{"formula": "β-Ga2O3:Cl (C2/m, [Cl] = 9.5×10²⁰ cm⁻³, on 1.67% of O sites)", "case": "periodic array of neutral dopants, site beside 3 Ga (1 of them tetrahedral), at the undoped r2SCAN lattice, no spin-orbit coupling", "xc": "LAK on r2SCAN geometries", "remark": "the same calculation in HSE06 missed its lab check", "absorption-edge blueshift of the pristine host in the rigid-band approximation (RBA) at equivalent electron doping [eV]": 1.027, "optical effective mass m*_opt from rigidly filling the undoped host's conduction band with as many electrons [m_0]": 0.427, "unscreened plasmon energy of the undoped host at matched electron density in the rigid-band approximation (RBA) [eV]": 1.75}
{"formula": "NH3 adsorbed on Ru(10-15) precovered with 5.9 C2H5 per nm²", "case": "1.35 nm² cell", "xc": "rev-vdW-DF2", "remark": "this method missed its lab check on clean surfaces; the layer has a lower arrangement that the search missed; the search may have missed a lower arrangement of the layer", "energy of adsorption (negative = exothermic) [eV]": -0.77, "E_ads − E_ads(clean surface), positive if weaker [eV]": 0.57}
{"formula": "hydrogenated amorphous SiC with 42 atomic percent hydrogen (simulated as Si40C44H60)", "case": "one H2 molecule, lowest-energy interstitial site of one cell, centre 2.37 Å from the nearest pristine host atom, shortest nonbonded contact H···H 2.32 Å", "xc": "rev-vdW-DF2 on r2SCAN+rVV10 geometries", "remark": "not checked against measurements; the glass is a bond-switching model", "gas insertion energy E_ins (w.r.t. the free gas, negative for binding) [eV]": -0.12}
{"formula": "Ruddlesden–Popper (RP) compound Sr5Ti4O13", "case": "(001) film clamped to the lattice of SrMoO3, space group Cmc21, the ideal Ruddlesden-Popper cell's axes a ≤ b", "xc": "PBEsol on r2SCAN+rVV10 geometries", "remark": "not checked against measurements", "⟨Z*_aa⟩ of O [e]": -2.95, "mean Born charge of oxygen in the b direction [e]": -2.95, "average Born effective charge of O along the c axis [e]": -2.99}
{"formula": "gaseous Al(OAc)", "case": "name: (acetato)aluminium", "xc": "ωB97M-V//ωB97X-D3(BJ)", "remark": "not checked against measurements", "vertical ionization energy [eV]": 8.29, "adiabatic ionization energy (AIE) [eV]": 7.99}
{"formula": "anatase TiO2 with 2 Dy for Ti and 1 O vacancy in 8 formula units", "case": "lowest arrangement found, stress-free, space group P1", "xc": "r2SCAN+rVV10", "remark": "not checked against measurements; the anatase cell is probably only metastable; the anatase cell is partly reconstructed; 4f levels left out", "fractional contribution of oxygen to the valence band edge": 0.90, "fractional contribution of titanium to the valence band edge": 0.06, "Ti-projected weight of the conduction band edge": 0.94, "O-projected weight of the conduction band edge": 0.05}
{"formula": "gas-phase dissociative electron attachment e⁻ + GeHEt → GeH + C2H5⁻", "xc": "ωB97M-V//ωB97X-D3(BJ)", "remark": "not checked against measurements", "thermodynamic threshold (T = 0 K) [eV]": 2.76}
{"formula": "gaseous LaCl2(NCO)⁻", "case": "doublet, anion of: dichloro(isocyanato)lanthanum", "xc": "ωB97X-D3(BJ)", "net Hirshfeld charge on the La atom [e]": 0.38, "partial charge per Cl atom (Hirshfeld) [e]": -0.42, "Hirshfeld charge on the isocyanato ligand [e]": -0.54, "net Hirshfeld spin population at the La site": 0.94, "Hirshfeld N_α − N_β for each Cl atom": 0.02, "Hirshfeld spin population on the isocyanato ligand": 0.02}
{"formula": "CH2C(O)CHC(CH)O on I/Rh(111) at an I precoverage of 3.0 atoms/nm²", "case": "supercell area of 1.01 nm²", "xc": "r2SCAN+rVV10//rev-vdW-DF2", "remark": "the same calculation in rev-vdW-DF2 missed its lab check on clean surfaces; the slab's lower magnetic state isn't used", "E_f [CH4(g)/H2O(g)/H2(g) reference] [eV]": 6.16, "E_ads − E_ads(clean surface), positive if weaker [eV]": 0.13}
{"formula": "reaction Al(acac)(CH3)2* → Al(CH3)2* + acac* on Al-terminated θ-CuAl2(001)", "case": "acac: acetylacetonate", "xc": "harmonic transition-state theory on optB88-vdW//rev-vdW-DF2", "remark": "the same calculation in rev-vdW-DF2 missed its lab check on barriers; the surface itself rearranges", "log₁₀(k_−1/s⁻¹), reverse step, per site with θ = 1 for each reacting adsorbate, T = 300 °C": 9.7}
{"formula": "amorphous Ga2O3 (a-Ga2O3)", "case": "O atom (bonded to 3 Ga at 1.86 to 1.94 Å) (the higher in coupling of 2 such), melt-quench model no. 4, without defects", "xc": "r²SCAN", "remark": "such values missed their lab check; a learned potential made the glass", "¹⁷O quadrupolar coupling constant C_Q [MHz]": 6.52, "η_Q": 0.12}
{"formula": "wz-AlN:Sr,Ge with 12.5% Sr and 12.5% Ge as percentages of all cation sites", "case": "relaxed lattice parameters and positions (zero stress), one Al36Sr6Ge6N48 SQS, no configurational averaging", "xc": "HSE06", "longitudinal bulk acoustic wave velocity along the c axis, open circuit [km/s]": 9.07}
{"formula": "dissociative electron attachment to gas-phase YOBr yielding Br⁻ and YO", "xc": "PBE0-D3(BJ)//ωB97X-D3(BJ)", "remark": "not checked against measurements", "thermodynamic threshold (T = 0 K) [eV]": 0.81}
{"formula": "a-SiCN:H with 21 at.% H (modeled as Si46N32C26H28)", "case": "one triplet O2 molecule", "xc": "r2SCAN on r2SCAN+rVV10 geometries", "remark": "not checked against measurements; the glass is a bond-switching model; the search can miss sites where the gas takes an electron or reacts; for the intact gas, which may also react with the glass; in some cells the gas is partly an ion, which semilocal DFT favours, or some of the gas's spin passes to the glass, or another electronic state may be lower", "dissolution energy at the most favourable site (referenced to the free gas, negative for binding, 5-cell median) [eV]": -0.05}
{"formula": "gas-phase dissociation MoCp2Br⁺ → MoCpBr⁺ + Cp", "xc": "ωB97M-V//ωB97X-D3(BJ)", "remark": "not checked against measurements; a ground state's spin is unsure", "dissociation energy at 0 K [eV]": 3.98}
{"formula": "H loss from SiHN(CH3)2* to give SiN(CH3)2* and H* on the Si-terminated (10-11) facet of hexagonal-phase MoSi2", "xc": "rev-vdW-DF2", "remark": "this method missed its lab check", "E_a from the adsorbed reactant [eV]": 0.87}
{"formula": "amorphous Ni2Al3", "case": "melt-quenched", "xc": "GGA-PBEsol", "remark": "a learned potential made the glass", "typical distance from each Ni atom to its closest Ni neighbor [Å]": 2.53, "typical d(Ni–nearest Al) [Å]": 2.37, "typical distance from each Al atom to its closest Al neighbor [Å]": 2.65}
{"formula": "zircon-type HfSiO4", "case": "phosphorus replacing silicon (PSi), charge -2, spin 1/2, about C1 symmetry, nucleus: P with 3 O at 1.66 to 1.80 Å and 1 Si at 2.44 Å, part of the defect and with the most spin", "xc": "PBEsol on HSE06 geometries", "remark": "this charge is never the stable one", "net spin within the atom's Voronoi cell [electrons]": 0.462}
{"formula": "one Cu atom on free-standing pristine monolayer h-BN, at 4% biaxial tension", "xc": "HSE06+rVV10 on r2SCAN+rVV10 geometries", "remark": "the same calculation in r2SCAN+rVV10 missed its lab check", "−ΔE_ads at the most stable site, relative to the free atom [eV]": 0.31, "ΔE_TS for atom permeation, referenced to the gas-phase atom [eV]": 5.06}
{"formula": "the aqueous equilibrium [Sc(OH)(H2O)5]²⁺ ⇌ [Sc(OH)2(H2O)4]⁺ + H⁺", "xc": "LC-ωPBE-D3(BJ)/SMD//B3LYP-D4 with no outer waters and a literature proton hydration energy", "remark": "the same calculation in ωB97M-V/SMD missed its lab check; the method's mean absolute error on like measurements is 4.1 log units; a structure keeps a stray imaginary mode", "pKa value at 25 °C": 5.4}
{"formula": "cubic Y2O3", "case": "oxygen-oxygen pair (O_i–O_i), charge 0, atom: Y with 7 O at 2.22 to 2.36 Å, 2.2 Å from the defect", "xc": "r²SCAN", "Y Bader charge q (ground state) [e]": 2.19, "Y Bader charge variation ΔQ with respect to the perfect lattice [e]": -0.01}
{"formula": "HCN(ads) → CN(ads) + H(ads) on Si-terminated C54-phase TiSi2(111)", "xc": "r2SCAN+rVV10//rev-vdW-DF2", "remark": "not checked against measurements; the surface itself rearranges", "reaction energy for separately adsorbed reactants and products [eV]": 0.61}
{"formula": "amorphous InGaZnO4", "case": "Ga atom (bonded to 4 O; 3.63 Å from the defect) at an O vacancy holding one H (charge -1; as H on metal; the missing O was bonded to 1 In and 2 Ga; nearest metals Ga at 1.5 Å, Zn at 1.6 Å, Zn at 2.3 Å, Ga at 2.5 Å and Ga at 3.0 Å)", "xc": "r²SCAN", "remark": "not checked against measurements; a learned potential made the glass; metals trap two of the electrons, and in HSE06 such forms are almost never as stable as charge +1; without the cell's charged background, about 0.2 eV higher per unit of positive charge; with the core hole its sign may differ", "Ga 1s BE shift (initial state only) vs. mean Ga BE of the defect-free film [eV]": 0.42, "initial-state gallium 1s core-electron binding energy minus that of the same atom without the defect [eV]": 0.27}
{"formula": "isolated N⁰–Cd⁰ atom pair", "case": "energetically lowest electronic state obtained", "xc": "scalar-relativistic r2SCAN", "HOMO level at 0.45 Å separation [eV]": -5.99, "HOMO level at 0.5 Å separation [eV]": -5.53, "HOMO level at 0.6 Å separation [eV]": -5.34, "HOMO level at 0.7 Å separation [eV]": -5.40, "HOMO level at 0.8 Å separation [eV]": -5.50, "HOMO level at 0.9 Å separation [eV]": -5.63}